Simulation summary

Task: estimate the hybrid DFT (HSE06) result for the point defect Cd_Ag in delafossite silver aluminate (space group R-3m) (1 out of 7) (remark: doubtful: it includes the strain energy of another functional's geometry).
Answer: ΔE_sub 0.7 eV

Q: What does hybrid DFT (HSE06) give for Al4CoRh2Ir(10-10) (space group R-3m) (film thickness 3.6 Å)?
A: The density of states N(E) averaged over approximately EF ± 0.2 eV is 0.275 states/eV per atom, the DOS spin polarization near EF is -4.34 % and the largest single-site spin moment (m_max) is 1.981 Bohr magnetons.

Q: What does hybrid DFT (HSE06) give for the point defect Re_Si in Y5Si3 (space group P63/mcm) (1 out of 12)?
A: The density of states N(E) averaged over approximately EF ± 0.4 eV is 0.437 states/eV per atom.

Task: estimate the DFT (r2SCAN) result for Y8Ni (space group P-62m) (remark: doubtful: it includes the strain energy of another functional's geometry).
Answer: formation energy from the elements -0.1 eV atom⁻¹

Q: What does hybrid DFT (HSE06) give for Sr2AgPdAu8 (space group P-6m2) (remark: doubtful: it includes the strain energy of another functional's geometry)?
A: The formation energy from the elements is -0.5 eV atom⁻¹.

Q: What does DFT (PBEsol) give for Ge3Si2C (space group P3m1) (remark: doubtful: the average over energy may be far from the value at the Fermi level itself, and can even change the other way)?
A: The density of states N(E) averaged over approximately EF ± 0.4 eV is 0.171 states/eV per atom.

Task: estimate the hybrid DFT (HSE06) result for the point defect C_P in Nb5B2P (space group Fmmm) (1 out of 4).
Answer: ΔE_sub 3.6 eV

Task: estimate the DFT (r2SCAN) result for Al3Gd2LaF18 (space group Immm).
Answer: ω_max(Γ) of the simulation cell 670.5 cm-1, largest single-site spin moment (m_max) 6.913 Bohr magnetons and mixing energy relative to LaAlF6 and GdAlF6 in the Fm-3m structure 3.111 meV per atom

Q: What does DFT (PBEsol) give for the (110) surface of Ta3Mo4Cr (space group P4/mmm) (6.7 Å film)?
A: The surface energy per unit area is 3.1 J/m².

Task: estimate the DFT (r2SCAN) result for the point defect O_i^0 in titanium monosilicide (space group Cmcm) (24-atom simulation cell).
Answer: density of states N(E) averaged over approximately EF ± 0.4 eV 0.454 states/eV per atom

Q: What does PBEsol+D3(BJ) give for CaRbBrI2(010) (space group P21/m) (film thickness 4.6 Å)?
A: The calculated bandgap is 4.0 eV.

Task: estimate the HISS result for a neutral Sc vacancy (site 2 of 2) in Sc2S (space group P63mc) (24-atom cell).
Answer: density of states N(E) averaged over approximately EF ± 0.4 eV 0.648 states/eV per atom

Task: estimate the hybrid DFT (HSE06) result for VCs2OF5(100) (space group I4mm) (film thickness 12.4 Å) (remark: doubtful: the run may have ended in a false, metastable or unconverged electronic or spin state).
Answer: calculated bandgap 4.6 eV

Task: estimate the hybrid DFT (HSE06) result for the (10-10) surface of Ir2B3 (space group P63/mmc) (8.0 Å film).
Answer: calculated bandgap 0.0 eV

Task: estimate the DFT (PBEsol) result for MoTi4Zr2N7 (space group C2/m).
Answer: calculated bandgap 0.0 eV

Task: estimate the HISS+SOC result for AuRhMg2(110) (space group P4/mmm) (film thickness 13.7 Å).
Answer: work function φ 4.4 eV

Q: What does hybrid DFT (HSE06) give for the point defect Zn_Zr (6-fold site) in hexagonal zirconium monoxide (1 out of 18)?
A: The ΔE_sub is 4.3 eV.

Q: What does optB88-vdW give for Zn2CaSr3(110) (space group P4/mmm) (film thickness 5.5 Å)?
A: The surface energy per unit area is 0.8 J/m².

Q: What does DFT (r2SCAN) give for Al2Co3W(101) (space group P4/mmm) (film thickness 7.9 Å)?
A: The density of states N(E) averaged over approximately EF ± 0.2 eV is 0.649 states/eV per atom.

Task: estimate the hybrid DFT (HSE06) result for rubidium lanthanum tungstate (space group C2/m).
Answer: calculated widest DOS gap near the Fermi level EF 5.282 eV and calculated HOMO-LUMO gap 5.282 eV

Task: estimate the DFT (PBEsol) result for the point defect As_Zn in β-zinc molybdate (1 out of 4) (remark: doubtful: differences from other cells or methods may come from unequal k-meshes, smearings or other settings).
Answer: largest single-site spin moment (m_max) 0.224 Bohr magnetons

Q: What does r²SCAN-L give for the point defect Si_Al (next to 8 Al, 2 Nb, 1 Ta and 1 W) in Al9WNbTa (space group Fmm2) (1 out of 27)?
A: The density of states N(E) averaged over approximately EF ± 0.4 eV is 0.352 states/eV per atom.

Q: What does hybrid DFT (HSE06) give for the point defect Co_Ir in Al2IrLa (space group R3m) (1 out of 16)?
A: The ΔE_sub is 2.3 eV.

Task: estimate the vdW-DF3-opt2 result for In substituting for Nb in a sheet of NbTe2 (1 in 12) (remark: doubtful: it includes the strain energy of another functional's geometry).
Answer: ΔE_sub 2.0 eV